| Formula | Functional | Remark | Result |
|---|---|---|---|
| W-vacancy defect in a free-standing WSe2 monolayer (2H, tensile strain εxx = εyy = 4%) | rev-vdW-DF2 | not checked against measurements | E_f(q = 0), μ_W = μ(bcc W) 4.49 eV; formation energy of the neutral defect under W-rich conditions 4.49 eV; formation energy of the neutral defect under Se-rich conditions 3.13 eV |
| an adatom of Ag on free-standing monolayer 2H-WS2 | HSE06 | not checked against measurements | uncharged-defect formation energy (μ_Ag from bulk fcc Ag) 2.15 eV |
| Re on Mo's site in free-standing monolayer MoS2 (2H) under 2% biaxial tension | rev-vdW-DF2 | depends on the cell's size; not checked against measurements | uncharged-defect formation energy (μ_Re from hcp Re, μ_Mo from bcc Mo) 1.76 eV |
| Mg substituting for B in free-standing single-layer h-BN | HSE06 | depends on the cell's size; not checked against measurements | formation energy when neutral (from hcp Mg and α-B) 6.17 eV |
| Te_Se point defect in suspended monolayer 1T-PtSe2 | r2SCAN+rVV10 | not checked against measurements | neutral formation energy referenced to solid Te and solid Se 0.18 eV |
| substitutional H on the Te site in freestanding 2H-MoTe2 monolayer | HSE06 | a lower bound, as the guest's own compounds aren't counted; not checked against measurements | formation energy in charge state 0, Mo-rich conditions, with H in equilibrium with H2 gas 1.47 eV; formation energy in charge state 0, Te-rich conditions, with H in equilibrium with H2 gas 1.97 eV |
| complex of Nb_Mo and a nearby H adatom in unsupported monolayer 2H-MoSe2 | rev-vdW-DF2 | the same atoms are lower as another defect; not checked against measurements | formation energy when neutral (from bcc Nb, H2 gas and bcc Mo) 0.10 eV |
| In-substitutional Zn in freestanding ML InSe | HSE06 | not checked against measurements | formation energy when neutral (from hcp Zn and solid In) 0.84 eV |
| Ta_Zr point defect in suspended monolayer 1T-ZrS2 | r2SCAN+rVV10 | not checked against measurements | formation energy when neutral (from bcc Ta and hcp Zr) 2.32 eV |
| (OH)_S defect in isolated 1L 1T-HfS2 | HSE06 | depends on the cell's size; not checked against measurements | formation energy when neutral (from O2 gas, H2 gas and α-S) -1.32 eV |